{"formula": "rooseveltite (bismuth orthoarsenate)", "xc": "HSE06", "magnetic moment [μB per atom]": 0.00}
{"formula": "tetragonal Dy2Pd2In", "sg": "P4/mbm", "xc": "phonons alone in r2SCAN, at 300 K", "r2SCAN electron mean free path at 300 K [nm]": 6.2}